Simulation summary

GaBiN₂ (#166) was studied in MACE-MPA-0 (machine-learned potential) (remark: without LO-TO splitting), where its highest phonon wavenumber at q = 0 (without LO–TO splitting) equals 435 cm⁻¹. Within EAM (force field), PtCu2 (P-3m1) (+1.5% biaxial strain in the (0001) plane) (remark: without LO-TO splitting) is found to have a highest phonon wavenumber at q = 0 (without LO–TO splitting) of 245 cm⁻¹. Within PET-OMAD-S+D3(BJ) (machine-learned potential), TiAsCl (#156) (-1% (0001) biaxial strain) (remark: without LO-TO splitting) is found to have a highest phonon wavenumber at q = 0 (without LO–TO splitting) of 314 cm⁻¹. Ir₄FeCrGe₂ (#166) was studied in PET-OMat-S (machine-learned potential) (remark: without LO-TO splitting), where its highest phonon wavenumber at q = 0 (without LO–TO splitting) equals 288 cm⁻¹. LiNa₃Br₄ (#215) was studied in PBE (remark: without LO-TO splitting), where its highest phonon wavenumber at q = 0 (without LO–TO splitting) equals 271 cm⁻¹. Within RPBE, GaAuSi (#216) (remark: without LO-TO splitting) is found to have a highest phonon wavenumber at q = 0 (without LO–TO splitting) of 179 cm⁻¹. Si₂GeSn (#156) was studied in GFN1-xTB (tight binding) (remark: without LO-TO splitting), where its highest phonon wavenumber at q = 0 (without LO–TO splitting) equals 438 cm⁻¹. Within PET-MAD-S 1.6 (machine-learned potential), BaSnN3 (Pm-3m) (at 3 GPa) (remark: without LO-TO splitting) is found to have a highest phonon wavenumber at q = 0 (without LO–TO splitting) of 685 cm⁻¹.